formula, symmetry, method, bulk elastic modulus [GPa]
Nb2Ti2GeSi, P4mm, MACE-MPA-0 (machine-learned potential), 153